Relaxed structures from a DFT study of an adlayer of hfac on Al/Cu-terminated η2-CuAl(001) (axes b < c < a)

They can include metastable forms and reference structures, such as a clean host or a free molecule. Learned potentials proposed many of the starting structures, and made any amorphous part.

A slab (Al72C15Cu66F18H3O6), relaxed in rev-vdW-DF2 with the first 96 atoms held:
180
Lattice="12.7364 0 0 -3.9308 11.6078 0 0 0 32.5" pbc="T T F"
Al 2.988 1.012 6
Al 9.356 1.012 6
Cu 0.957 2.48 6.026
Cu 7.325 2.48 6.026
Al 1.677 4.881 6
Al 8.045 4.881 6
Cu -0.354 6.35 6.026
Cu 6.015 6.35 6.026
Al 0.367 8.75 6
Al 6.735 8.75 6
Cu -1.664 10.219 6.026
Cu 4.704 10.219 6.026
Al 0.236 0.08 6.053
Al 6.604 0.08 6.053
Al -1.074 3.949 6.053
Al 5.294 3.949 6.053
Al -2.385 7.819 6.053
Al 3.984 7.819 6.053
Cu 3.058 3.192 7.314
Cu 9.426 3.192 7.314
Cu 1.748 7.061 7.314
Cu 8.116 7.061 7.314
Cu 0.438 10.931 7.314
Cu 6.806 10.931 7.314
Cu 5.284 1.789 7.399
Cu 11.652 1.789 7.399
Cu 3.973 5.659 7.399
Cu 10.341 5.659 7.399
Cu 2.663 9.528 7.399
Cu 9.031 9.528 7.399
Al 0.909 2.464 8.638
Al 7.277 2.464 8.638
Al -0.401 6.334 8.638
Al 5.967 6.334 8.638
Al -1.711 10.203 8.638
Al 4.657 10.203 8.638
Al 3.487 1.181 8.86
Al 9.855 1.181 8.86
Al 2.177 5.05 8.86
Al 8.545 5.05 8.86
Al 0.866 8.919 8.86
Al 7.235 8.919 8.86
Al 4.754 3.767 9.083
Al 11.123 3.767 9.083
Al 3.444 7.636 9.083
Al 9.812 7.636 9.083
Al 2.134 11.505 9.083
Al 8.502 11.505 9.083
Cu 1.69 0.572 10.321
Cu 8.059 0.572 10.321
Cu 0.38 4.442 10.321
Cu 6.748 4.442 10.321
Cu -0.93 8.311 10.321
Cu 5.438 8.311 10.321
Cu 2.605 3.039 10.406
Cu 8.974 3.039 10.406
Cu 1.295 6.908 10.406
Cu 7.663 6.908 10.406
Cu -0.015 10.777 10.406
Cu 6.353 10.777 10.406
Al 3.986 1.35 11.72
Al 10.354 1.35 11.72
Al 0.37 2.282 11.668
Al 6.738 2.282 11.668
Cu 4.707 3.75 11.694
Cu 11.075 3.75 11.694
Al 2.676 5.219 11.72
Al 9.044 5.219 11.72
Al -0.941 6.151 11.668
Al 5.427 6.151 11.668
Cu 3.397 7.62 11.694
Cu 9.765 7.62 11.694
Al 1.366 9.088 11.72
Al 7.734 9.088 11.72
Al -2.251 10.02 11.668
Al 4.117 10.02 11.668
Cu 2.086 11.489 11.694
Cu 8.455 11.489 11.694
Cu 1.75 0.593 12.982
Cu 8.119 0.593 12.982
Cu 0.44 4.462 12.982
Cu 6.808 4.462 12.982
Cu -0.87 8.331 12.982
Cu 5.498 8.331 12.982
Cu 2.666 3.059 13.067
Cu 9.034 3.059 13.067
Cu 1.355 6.928 13.067
Cu 7.723 6.928 13.067
Cu 0.045 10.798 13.067
Cu 6.413 10.798 13.067
Al 4.659 3.734 14.305
Al 11.028 3.734 14.305
Al 3.349 7.604 14.305
Al 9.717 7.604 14.305
Al 2.039 11.473 14.305
Al 8.407 11.473 14.305
Al -1.781 10.179 14.539
Al 0.9 2.438 14.595
Al 7.244 2.46 14.613
Al 5.992 6.304 14.627
Al -0.398 6.356 14.611
Al 4.606 10.213 14.575
Al 3.452 1.135 14.747
Al 9.821 1.168 14.71
Al 2.169 5.039 14.661
Al 8.514 5.011 14.693
Al 0.825 8.943 14.744
Al 7.223 8.923 14.718
Cu 11.793 1.887 16.041
Cu -0.052 4.301 16.02
Cu 4.117 5.732 15.982
Cu 10.465 5.704 15.954
Cu 5.039 8.193 16.029
Cu 5.434 1.806 16.087
Cu 2.83 9.574 16.099
Cu 9.228 9.556 16.105
Cu 1.203 0.428 16.193
Cu 7.605 0.428 16.157
Cu 6.235 4.251 16.22
Cu -1.372 8.114 16.162
Cu 8.314 5.043 17.135
Cu 2.006 5.06 17.098
Al 7.679 11.249 17.12
Cu 3.308 1.15 17.233
Cu 9.697 1.225 17.175
Al 3.956 3.538 17.186
Cu 0.777 8.711 17.217
Cu 7.137 8.811 17.192
Al -1.185 10.336 17.252
Al 9.171 7.337 17.364
Al 1.484 11.237 17.449
Al 1.186 2.621 17.543
Al 10.475 3.629 17.476
Al 2.904 7.403 17.532
Al 4.989 10.329 17.51
Al 7.66 2.614 17.573
Al -0.106 6.335 17.583
Al 6.191 6.467 17.58
O 10.807 4.474 18.974
O 3.776 7.314 19.043
O 0.401 2.764 19.122
O 1.847 11.438 19.185
O 7.219 2.223 19.284
C -1.004 5.468 19.306
C 5.08 6.923 19.338
F 9.934 7.201 19.269
O 4.816 10.043 19.259
F 4.371 4.647 19.66
C 5.751 9.33 19.92
C 0.665 3.702 20.049
C 5.912 7.982 19.968
F 7.291 11.173 20.006
C 0.122 4.939 20.149
C -1.727 6.533 20.102
C 5.026 5.71 20.258
C 2.145 11.404 20.423
C 7.496 1.796 20.46
F -0.954 7.556 20.468
F 2.705 2.584 20.572
F 6.268 5.258 20.571
H 6.751 7.624 20.569
F 1.796 9.064 20.625
F 9.813 2.143 20.661
C 6.661 10.208 20.764
H 0.504 5.576 20.949
F 8.525 3.871 21.024
C 6.911 0.696 21.082
C 1.607 3.186 21.123
F 10.305 6.122 21.15
C 8.628 2.541 21.189
C 1.491 10.249 21.197
F 0.141 10.39 21.156
F 4.373 5.935 21.416
F 7.636 9.527 21.4
F 5.948 10.881 21.701
F 0.992 2.234 21.873
F 2.048 4.146 21.961
H 7.16 0.499 22.121
F 8.65 2.277 22.51
F 1.87 10.207 22.487

A slab (Al72C15Cu66F18H3O6), relaxed in rev-vdW-DF2 with the first 96 atoms held:
180
Lattice="12.7364 0 0 -3.9308 11.6078 0 0 0 32.5" pbc="T T F"
Al 2.988 1.012 6
Al 9.356 1.012 6
Cu 0.957 2.48 6.026
Cu 7.325 2.48 6.026
Al 1.677 4.881 6
Al 8.045 4.881 6
Cu -0.354 6.35 6.026
Cu 6.015 6.35 6.026
Al 0.367 8.75 6
Al 6.735 8.75 6
Cu -1.664 10.219 6.026
Cu 4.704 10.219 6.026
Al 0.236 0.08 6.053
Al 6.604 0.08 6.053
Al -1.074 3.949 6.053
Al 5.294 3.949 6.053
Al -2.385 7.819 6.053
Al 3.984 7.819 6.053
Cu 3.058 3.192 7.314
Cu 9.426 3.192 7.314
Cu 1.748 7.061 7.314
Cu 8.116 7.061 7.314
Cu 0.438 10.931 7.314
Cu 6.806 10.931 7.314
Cu 5.284 1.789 7.399
Cu 11.652 1.789 7.399
Cu 3.973 5.659 7.399
Cu 10.341 5.659 7.399
Cu 2.663 9.528 7.399
Cu 9.031 9.528 7.399
Al 0.909 2.464 8.638
Al 7.277 2.464 8.638
Al -0.401 6.334 8.638
Al 5.967 6.334 8.638
Al -1.711 10.203 8.638
Al 4.657 10.203 8.638
Al 3.487 1.181 8.86
Al 9.855 1.181 8.86
Al 2.177 5.05 8.86
Al 8.545 5.05 8.86
Al 0.866 8.919 8.86
Al 7.235 8.919 8.86
Al 4.754 3.767 9.083
Al 11.123 3.767 9.083
Al 3.444 7.636 9.083
Al 9.812 7.636 9.083
Al 2.134 11.505 9.083
Al 8.502 11.505 9.083
Cu 1.69 0.572 10.321
Cu 8.059 0.572 10.321
Cu 0.38 4.442 10.321
Cu 6.748 4.442 10.321
Cu -0.93 8.311 10.321
Cu 5.438 8.311 10.321
Cu 2.605 3.039 10.406
Cu 8.974 3.039 10.406
Cu 1.295 6.908 10.406
Cu 7.663 6.908 10.406
Cu -0.015 10.777 10.406
Cu 6.353 10.777 10.406
Al 3.986 1.35 11.72
Al 10.354 1.35 11.72
Al 0.37 2.282 11.668
Al 6.738 2.282 11.668
Cu 4.707 3.75 11.694
Cu 11.075 3.75 11.694
Al 2.676 5.219 11.72
Al 9.044 5.219 11.72
Al -0.941 6.151 11.668
Al 5.427 6.151 11.668
Cu 3.397 7.62 11.694
Cu 9.765 7.62 11.694
Al 1.366 9.088 11.72
Al 7.734 9.088 11.72
Al -2.251 10.02 11.668
Al 4.117 10.02 11.668
Cu 2.086 11.489 11.694
Cu 8.455 11.489 11.694
Cu 1.75 0.593 12.982
Cu 8.119 0.593 12.982
Cu 0.44 4.462 12.982
Cu 6.808 4.462 12.982
Cu -0.87 8.331 12.982
Cu 5.498 8.331 12.982
Cu 2.666 3.059 13.067
Cu 9.034 3.059 13.067
Cu 1.355 6.928 13.067
Cu 7.723 6.928 13.067
Cu 0.045 10.798 13.067
Cu 6.413 10.798 13.067
Al 4.659 3.734 14.305
Al 11.028 3.734 14.305
Al 3.349 7.604 14.305
Al 9.717 7.604 14.305
Al 2.039 11.473 14.305
Al 8.407 11.473 14.305
Al -1.781 10.179 14.539
Al 0.899 2.438 14.595
Al 7.245 2.461 14.614
Al 5.992 6.303 14.627
Al -0.398 6.356 14.611
Al 4.606 10.213 14.574
Al 3.452 1.135 14.746
Al 9.82 1.168 14.711
Al 2.169 5.039 14.661
Al 8.514 5.011 14.693
Al 0.824 8.943 14.744
Al 7.223 8.923 14.719
Cu 11.792 1.886 16.041
Cu -0.052 4.301 16.02
Cu 4.117 5.731 15.981
Cu 10.465 5.704 15.954
Cu 5.039 8.193 16.029
Cu 5.434 1.806 16.088
Cu 2.83 9.574 16.099
Cu 9.229 9.555 16.107
Cu 1.203 0.427 16.193
Cu 7.605 0.427 16.158
Cu 6.234 4.25 16.22
Cu -1.372 8.113 16.161
Cu 8.314 5.043 17.135
Cu 2.005 5.059 17.098
Al 7.678 11.248 17.118
Cu 3.308 1.15 17.233
Cu 9.696 1.225 17.176
Al 3.956 3.537 17.186
Cu 0.776 8.71 17.217
Cu 7.137 8.81 17.193
Al -1.185 10.335 17.251
Al 9.174 7.336 17.372
Al 1.483 11.236 17.447
Al 1.187 2.62 17.542
Al 10.474 3.628 17.476
Al 2.904 7.403 17.531
Al 4.989 10.329 17.51
Al 7.658 2.613 17.576
Al -0.107 6.333 17.583
Al 6.191 6.467 17.581
O 10.806 4.471 18.975
O 3.775 7.311 19.042
O 0.403 2.763 19.122
O 1.846 11.437 19.183
O 7.218 2.221 19.286
C -1.005 5.465 19.308
C 5.079 6.923 19.339
F 9.932 7.203 19.263
O 4.811 10.041 19.258
F 4.372 4.645 19.659
C 5.746 9.33 19.921
C 5.91 7.982 19.968
F 7.275 11.181 20.013
C 0.665 3.7 20.05
C -1.727 6.529 20.103
C 0.121 4.936 20.152
C 5.026 5.709 20.257
C 2.142 11.4 20.422
C 7.489 1.796 20.464
F -0.956 7.551 20.47
F 2.707 2.584 20.57
F 6.269 5.258 20.57
H 6.747 7.625 20.571
F 1.781 9.06 20.606
F 9.806 2.142 20.678
C 6.652 10.21 20.768
F 8.518 3.871 21.028
H 0.501 5.572 20.954
C 6.903 0.694 21.084
C 1.607 3.182 21.123
F 10.299 6.121 21.146
C 8.617 2.542 21.197
C 1.491 10.241 21.192
F 0.141 10.391 21.168
F 4.373 5.932 21.416
F 7.632 9.532 21.399
F 5.936 10.875 21.708
F 0.994 2.228 21.87
F 2.047 4.141 21.963
H 7.149 0.498 22.124
F 8.631 2.282 22.52
F 1.884 10.184 22.477

A slab (Al72C15Cu66F18H3O6), relaxed in rev-vdW-DF2 with the first 96 atoms held:
180
Lattice="12.7364 0 0 -3.9308 11.6078 0 0 0 32.5" pbc="T T F"
Al 2.988 1.012 6
Al 9.356 1.012 6
Cu 0.957 2.48 6.026
Cu 7.325 2.48 6.026
Al 1.677 4.881 6
Al 8.045 4.881 6
Cu -0.354 6.35 6.026
Cu 6.015 6.35 6.026
Al 0.367 8.75 6
Al 6.735 8.75 6
Cu -1.664 10.219 6.026
Cu 4.704 10.219 6.026
Al 0.236 0.08 6.053
Al 6.604 0.08 6.053
Al -1.074 3.949 6.053
Al 5.294 3.949 6.053
Al -2.385 7.819 6.053
Al 3.984 7.819 6.053
Cu 3.058 3.192 7.314
Cu 9.426 3.192 7.314
Cu 1.748 7.061 7.314
Cu 8.116 7.061 7.314
Cu 0.438 10.931 7.314
Cu 6.806 10.931 7.314
Cu 5.284 1.789 7.399
Cu 11.652 1.789 7.399
Cu 3.973 5.659 7.399
Cu 10.341 5.659 7.399
Cu 2.663 9.528 7.399
Cu 9.031 9.528 7.399
Al 0.909 2.464 8.638
Al 7.277 2.464 8.638
Al -0.401 6.334 8.638
Al 5.967 6.334 8.638
Al -1.711 10.203 8.638
Al 4.657 10.203 8.638
Al 3.487 1.181 8.86
Al 9.855 1.181 8.86
Al 2.177 5.05 8.86
Al 8.545 5.05 8.86
Al 0.866 8.919 8.86
Al 7.235 8.919 8.86
Al 4.754 3.767 9.083
Al 11.123 3.767 9.083
Al 3.444 7.636 9.083
Al 9.812 7.636 9.083
Al 2.134 11.505 9.083
Al 8.502 11.505 9.083
Cu 1.69 0.572 10.321
Cu 8.059 0.572 10.321
Cu 0.38 4.442 10.321
Cu 6.748 4.442 10.321
Cu -0.93 8.311 10.321
Cu 5.438 8.311 10.321
Cu 2.605 3.039 10.406
Cu 8.974 3.039 10.406
Cu 1.295 6.908 10.406
Cu 7.663 6.908 10.406
Cu -0.015 10.777 10.406
Cu 6.353 10.777 10.406
Al 3.986 1.35 11.72
Al 10.354 1.35 11.72
Al 0.37 2.282 11.668
Al 6.738 2.282 11.668
Cu 4.707 3.75 11.694
Cu 11.075 3.75 11.694
Al 2.676 5.219 11.72
Al 9.044 5.219 11.72
Al -0.941 6.151 11.668
Al 5.427 6.151 11.668
Cu 3.397 7.62 11.694
Cu 9.765 7.62 11.694
Al 1.366 9.088 11.72
Al 7.734 9.088 11.72
Al -2.251 10.02 11.668
Al 4.117 10.02 11.668
Cu 2.086 11.489 11.694
Cu 8.455 11.489 11.694
Cu 1.75 0.593 12.982
Cu 8.119 0.593 12.982
Cu 0.44 4.462 12.982
Cu 6.808 4.462 12.982
Cu -0.87 8.331 12.982
Cu 5.498 8.331 12.982
Cu 2.666 3.059 13.067
Cu 9.034 3.059 13.067
Cu 1.355 6.928 13.067
Cu 7.723 6.928 13.067
Cu 0.045 10.798 13.067
Cu 6.413 10.798 13.067
Al 4.659 3.734 14.305
Al 11.028 3.734 14.305
Al 3.349 7.604 14.305
Al 9.717 7.604 14.305
Al 2.039 11.473 14.305
Al 8.407 11.473 14.305
Al 0.885 2.432 14.6
Al 7.236 2.464 14.608
Al -0.429 6.298 14.556
Al -1.709 10.234 14.597
Al 4.607 10.211 14.575
Al 3.45 1.175 14.735
Al 9.823 1.17 14.708
Al 2.15 5.035 14.684
Al 8.523 5.011 14.741
Al 6.02 6.313 14.683
Al 0.876 8.915 14.69
Al 7.187 8.919 14.702
Cu 9.184 9.557 15.935
Cu 4.087 5.716 15.991
Cu 10.481 5.763 16.046
Cu -1.288 8.166 15.968
Cu 7.602 0.437 16.148
Cu 5.43 1.798 16.085
Cu 11.794 1.864 16.061
Cu -0.087 4.288 16.086
Cu 5.024 8.186 16.063
Cu 2.839 9.588 16.092
Cu 1.191 0.376 16.214
Cu 6.265 4.277 16.238
Al 3.931 3.472 17.138
Cu 1.981 4.982 17.14
Al 7.642 11.137 17.071
Cu 3.307 1.018 17.217
Cu 9.697 1.183 17.172
Cu 8.258 5.437 17.175
Cu 7.251 8.537 17.159
Cu 0.757 8.85 17.164
Al 10.396 3.649 17.394
Al -0.028 6.484 17.446
Al 1.199 2.542 17.541
Al 7.728 2.719 17.514
Al 2.807 7.401 17.505
Al -1.387 10.191 17.512
Al 4.992 10.298 17.513
Al 1.477 11.238 17.486
Al 5.967 6.422 17.694
Al 9.564 7.65 17.656
F -2.357 9.109 18.681
O 11.197 3.918 19.001
O 3.561 7.276 19.078
O 7.248 2.417 19.224
O 4.733 9.966 19.232
O 1.961 11.6 19.17
O 0.809 2.301 19.294
F 10.364 6.559 19.338
C -0.944 6.194 19.356
C 4.845 6.861 19.438
C -0.796 4.753 19.643
F 4.064 4.598 19.722
C 5.568 9.249 20.007
C 5.663 7.902 20.119
F 7.15 11.042 20.134
C 0.883 3.086 20.326
C 4.715 5.645 20.349
F -0.397 7.004 20.3
C 6.096 0.029 20.427
C 7.421 2.096 20.449
C 0.272 4.317 20.472
F 8.557 4.184 20.701
F 5.93 5.161 20.726
H 6.432 7.531 20.799
F 1.945 9.298 20.767
F 2.984 2.137 20.921
C 6.434 10.135 20.883
F 0.163 10.535 21.029
C 6.837 1.006 21.093
F 9.645 2.359 21.203
C 8.425 2.955 21.239
C 1.508 10.491 21.214
H 0.616 4.985 21.261
C 1.788 2.528 21.43
F 4.009 5.883 21.477
F 7.329 9.457 21.63
F 5.67 10.877 21.729
F 1.21 1.438 21.985
H 7 0.89 22.161
F 2.026 3.423 22.409
F 8.068 3.09 22.532
F 1.75 10.567 22.537

A slab (Al72C15Cu66F18H3O6), relaxed in rev-vdW-DF2 with the first 96 atoms held:
180
Lattice="12.7364 0 0 -3.9308 11.6078 0 0 0 32.5" pbc="T T F"
Al 2.988 1.012 6
Al 9.356 1.012 6
Cu 0.957 2.48 6.026
Cu 7.325 2.48 6.026
Al 1.677 4.881 6
Al 8.045 4.881 6
Cu -0.354 6.35 6.026
Cu 6.015 6.35 6.026
Al 0.367 8.75 6
Al 6.735 8.75 6
Cu -1.664 10.219 6.026
Cu 4.704 10.219 6.026
Al 0.236 0.08 6.053
Al 6.604 0.08 6.053
Al -1.074 3.949 6.053
Al 5.294 3.949 6.053
Al -2.385 7.819 6.053
Al 3.984 7.819 6.053
Cu 3.058 3.192 7.314
Cu 9.426 3.192 7.314
Cu 1.748 7.061 7.314
Cu 8.116 7.061 7.314
Cu 0.438 10.931 7.314
Cu 6.806 10.931 7.314
Cu 5.284 1.789 7.399
Cu 11.652 1.789 7.399
Cu 3.973 5.659 7.399
Cu 10.341 5.659 7.399
Cu 2.663 9.528 7.399
Cu 9.031 9.528 7.399
Al 0.909 2.464 8.638
Al 7.277 2.464 8.638
Al -0.401 6.334 8.638
Al 5.967 6.334 8.638
Al -1.711 10.203 8.638
Al 4.657 10.203 8.638
Al 3.487 1.181 8.86
Al 9.855 1.181 8.86
Al 2.177 5.05 8.86
Al 8.545 5.05 8.86
Al 0.866 8.919 8.86
Al 7.235 8.919 8.86
Al 4.754 3.767 9.083
Al 11.123 3.767 9.083
Al 3.444 7.636 9.083
Al 9.812 7.636 9.083
Al 2.134 11.505 9.083
Al 8.502 11.505 9.083
Cu 1.69 0.572 10.321
Cu 8.059 0.572 10.321
Cu 0.38 4.442 10.321
Cu 6.748 4.442 10.321
Cu -0.93 8.311 10.321
Cu 5.438 8.311 10.321
Cu 2.605 3.039 10.406
Cu 8.974 3.039 10.406
Cu 1.295 6.908 10.406
Cu 7.663 6.908 10.406
Cu -0.015 10.777 10.406
Cu 6.353 10.777 10.406
Al 3.986 1.35 11.72
Al 10.354 1.35 11.72
Al 0.37 2.282 11.668
Al 6.738 2.282 11.668
Cu 4.707 3.75 11.694
Cu 11.075 3.75 11.694
Al 2.676 5.219 11.72
Al 9.044 5.219 11.72
Al -0.941 6.151 11.668
Al 5.427 6.151 11.668
Cu 3.397 7.62 11.694
Cu 9.765 7.62 11.694
Al 1.366 9.088 11.72
Al 7.734 9.088 11.72
Al -2.251 10.02 11.668
Al 4.117 10.02 11.668
Cu 2.086 11.489 11.694
Cu 8.455 11.489 11.694
Cu 1.75 0.593 12.982
Cu 8.119 0.593 12.982
Cu 0.44 4.462 12.982
Cu 6.808 4.462 12.982
Cu -0.87 8.331 12.982
Cu 5.498 8.331 12.982
Cu 2.666 3.059 13.067
Cu 9.034 3.059 13.067
Cu 1.355 6.928 13.067
Cu 7.723 6.928 13.067
Cu 0.045 10.798 13.067
Cu 6.413 10.798 13.067
Al 4.659 3.734 14.305
Al 11.028 3.734 14.305
Al 3.349 7.604 14.305
Al 9.717 7.604 14.305
Al 2.039 11.473 14.305
Al 8.407 11.473 14.305
Al -1.781 10.179 14.539
Al 0.9 2.438 14.595
Al 7.244 2.46 14.613
Al 5.992 6.304 14.627
Al -0.398 6.356 14.611
Al 4.606 10.213 14.575
Al 3.452 1.135 14.747
Al 9.82 1.168 14.711
Al 2.169 5.039 14.661
Al 8.514 5.011 14.693
Al 0.825 8.943 14.744
Al 7.223 8.923 14.718
Cu 11.792 1.887 16.041
Cu -0.052 4.301 16.02
Cu 4.117 5.731 15.981
Cu 10.465 5.704 15.954
Cu 5.038 8.193 16.029
Cu 5.434 1.806 16.088
Cu 2.83 9.574 16.098
Cu 9.228 9.557 16.105
Cu 1.203 0.428 16.193
Cu 7.605 0.428 16.158
Cu 6.235 4.251 16.22
Cu -1.372 8.114 16.162
Cu 8.314 5.043 17.135
Cu 2.006 5.058 17.098
Al 7.678 11.249 17.119
Cu 3.308 1.151 17.233
Cu 9.697 1.226 17.177
Al 3.958 3.538 17.188
Cu 0.776 8.713 17.218
Cu 7.136 8.812 17.192
Al -1.185 10.337 17.252
Al 9.169 7.337 17.361
Al 1.483 11.237 17.448
Al 1.187 2.621 17.543
Al 10.476 3.629 17.477
Al 2.902 7.403 17.53
Al 4.988 10.329 17.512
Al 7.659 2.614 17.574
Al -0.105 6.335 17.584
Al 6.191 6.468 17.581
O 10.808 4.475 18.975
O 3.773 7.31 19.041
O 0.401 2.764 19.122
O 1.852 11.45 19.183
O 7.223 2.233 19.288
C -1.002 5.468 19.307
C 5.077 6.921 19.339
F 9.936 7.198 19.273
O 4.807 10.039 19.259
F 4.373 4.642 19.655
C 5.739 9.329 19.927
C 0.665 3.7 20.05
C 5.903 7.981 19.974
F 7.264 11.181 20.03
C -1.725 6.534 20.102
C 0.123 4.938 20.15
C 5.022 5.707 20.256
C 2.147 11.411 20.421
C 7.495 1.805 20.465
F -0.949 7.557 20.464
F 2.705 2.583 20.572
F 6.264 5.258 20.575
H 6.737 7.625 20.582
F 1.791 9.071 20.614
F 9.811 2.151 20.684
C 6.637 10.209 20.78
F 8.522 3.881 21.028
H 0.504 5.574 20.951
C 6.91 0.703 21.084
C 1.606 3.182 21.123
C 8.622 2.553 21.2
F 10.314 6.123 21.154
C 1.491 10.255 21.191
F 0.142 10.4 21.153
F 4.363 5.928 21.412
F 7.612 9.532 21.42
F 5.912 10.874 21.715
F 0.991 2.228 21.869
F 2.045 4.14 21.964
H 7.157 0.506 22.123
F 8.631 2.295 22.522
F 1.872 10.206 22.48

A slab (Al72C20Cu66F24H4O8), relaxed in rev-vdW-DF2 with the first 96 atoms held:
194
Lattice="12.7364 0 0 -3.9308 11.6078 0 0 0 32.5" pbc="T T F"
Al 2.988 1.012 6
Al 9.356 1.012 6
Cu 0.957 2.48 6.026
Cu 7.325 2.48 6.026
Al 1.677 4.881 6
Al 8.045 4.881 6
Cu -0.354 6.35 6.026
Cu 6.015 6.35 6.026
Al 0.367 8.75 6
Al 6.735 8.75 6
Cu -1.664 10.219 6.026
Cu 4.704 10.219 6.026
Al 0.236 0.08 6.053
Al 6.604 0.08 6.053
Al -1.074 3.949 6.053
Al 5.294 3.949 6.053
Al -2.385 7.819 6.053
Al 3.984 7.819 6.053
Cu 3.058 3.192 7.314
Cu 9.426 3.192 7.314
Cu 1.748 7.061 7.314
Cu 8.116 7.061 7.314
Cu 0.438 10.931 7.314
Cu 6.806 10.931 7.314
Cu 5.284 1.789 7.399
Cu 11.652 1.789 7.399
Cu 3.973 5.659 7.399
Cu 10.341 5.659 7.399
Cu 2.663 9.528 7.399
Cu 9.031 9.528 7.399
Al 0.909 2.464 8.638
Al 7.277 2.464 8.638
Al -0.401 6.334 8.638
Al 5.967 6.334 8.638
Al -1.711 10.203 8.638
Al 4.657 10.203 8.638
Al 3.487 1.181 8.86
Al 9.855 1.181 8.86
Al 2.177 5.05 8.86
Al 8.545 5.05 8.86
Al 0.866 8.919 8.86
Al 7.235 8.919 8.86
Al 4.754 3.767 9.083
Al 11.123 3.767 9.083
Al 3.444 7.636 9.083
Al 9.812 7.636 9.083
Al 2.134 11.505 9.083
Al 8.502 11.505 9.083
Cu 1.69 0.572 10.321
Cu 8.059 0.572 10.321
Cu 0.38 4.442 10.321
Cu 6.748 4.442 10.321
Cu -0.93 8.311 10.321
Cu 5.438 8.311 10.321
Cu 2.605 3.039 10.406
Cu 8.974 3.039 10.406
Cu 1.295 6.908 10.406
Cu 7.663 6.908 10.406
Cu -0.015 10.777 10.406
Cu 6.353 10.777 10.406
Al 3.986 1.35 11.72
Al 10.354 1.35 11.72
Al 0.37 2.282 11.668
Al 6.738 2.282 11.668
Cu 4.707 3.75 11.694
Cu 11.075 3.75 11.694
Al 2.676 5.219 11.72
Al 9.044 5.219 11.72
Al -0.941 6.151 11.668
Al 5.427 6.151 11.668
Cu 3.397 7.62 11.694
Cu 9.765 7.62 11.694
Al 1.366 9.088 11.72
Al 7.734 9.088 11.72
Al -2.251 10.02 11.668
Al 4.117 10.02 11.668
Cu 2.086 11.489 11.694
Cu 8.455 11.489 11.694
Cu 1.75 0.593 12.982
Cu 8.119 0.593 12.982
Cu 0.44 4.462 12.982
Cu 6.808 4.462 12.982
Cu -0.87 8.331 12.982
Cu 5.498 8.331 12.982
Cu 2.666 3.059 13.067
Cu 9.034 3.059 13.067
Cu 1.355 6.928 13.067
Cu 7.723 6.928 13.067
Cu 0.045 10.798 13.067
Cu 6.413 10.798 13.067
Al 4.659 3.734 14.305
Al 11.028 3.734 14.305
Al 3.349 7.604 14.305
Al 9.717 7.604 14.305
Al 2.039 11.473 14.305
Al 8.407 11.473 14.305
Al 0.843 2.438 14.531
Al 5.902 6.307 14.532
Al 7.258 2.442 14.592
Al -0.416 6.361 14.626
Al -1.719 10.172 14.608
Al 4.622 10.204 14.605
Al 3.442 1.187 14.722
Al 9.833 1.164 14.689
Al 2.148 5.014 14.715
Al 8.511 5.064 14.712
Al 0.846 8.91 14.717
Al 7.209 8.884 14.72
Cu 11.794 1.861 16.043
Cu 5.457 1.797 16.056
Cu -0.091 4.322 16.106
Cu 6.295 4.269 16.136
Cu 4.108 5.743 16.053
Cu 10.491 5.748 16.087
Cu 4.984 8.177 16.112
Cu 9.2 9.542 16.063
Cu 2.813 9.582 16.109
Cu 1.238 0.383 16.152
Cu 7.578 0.389 16.181
Cu -1.396 8.143 16.214
Cu 9.674 1.116 17.137
Al 4.009 3.51 17.109
Al 7.706 11.231 17.109
Cu 3.359 1.109 17.188
Cu 1.992 5.013 17.18
Cu 8.392 5.018 17.171
Cu 0.699 8.857 17.18
Cu 7.088 8.862 17.195
Al 1.342 2.609 17.259
Al 10.386 3.534 17.314
Al 6.446 6.499 17.254
Al 2.73 7.407 17.413
Al 7.656 2.603 17.496
Al 9.197 7.426 17.533
Al 1.479 11.254 17.52
Al -1.328 10.325 17.56
Al 4.978 10.295 17.589
Al -0.056 6.452 17.685
O 11.075 3.967 18.918
O 3.393 7.551 19.074
O 7.033 2.336 19.158
O 9.643 7.86 19.23
O -1.85 10.506 19.27
O 1.91 11.371 19.265
O 4.787 10.057 19.381
O -0.278 6.368 19.504
F 12.23 1.335 19.706
F 5.06 4.984 19.77
F 10.101 1.699 20.015
C -1.175 3.574 20.038
C 4.175 7.191 20.024
F 2.925 5.153 20.187
C 11.334 2.115 20.397
C 7.076 2.177 20.428
F 8.556 4.01 20.433
C 5.218 9.395 20.41
C 4.119 5.723 20.459
C 9.499 8.156 20.473
C -2.14 10.376 20.509
C 2.069 11.581 20.514
C -0.147 5.725 20.618
F 7.755 6.573 20.666
C 5.037 8.049 20.706
F 7.162 10.683 20.81
F 3.199 0.664 20.88
C -0.462 4.397 20.898
F 0.645 9.729 20.904
C 6.551 1.098 21.121
C -2.802 9.31 21.111
C 7.771 3.272 21.24
C 8.822 7.086 21.326
F 1.541 7.196 21.422
C 6.01 10.243 21.398
C 1.68 10.418 21.427
C -1.732 11.542 21.426
F 9.684 6.071 21.586
H 5.538 7.659 21.588
F 2.723 9.56 21.562
F 1.167 0.783 21.65
F 11.475 1.865 21.705
F 6.872 4.096 21.833
F 4.374 5.561 21.769
C 0.402 6.564 21.775
F 5.31 11.334 21.781
H -0.191 4.004 21.874
F -0.494 7.515 22.145
H 6.635 1.098 22.206
F 8.544 2.76 22.228
H -2.979 9.379 22.182
F 8.384 7.55 22.516
F 6.364 9.574 22.515
F -1.331 11.1 22.638
F 1.349 10.822 22.671
F 0.676 5.822 22.872
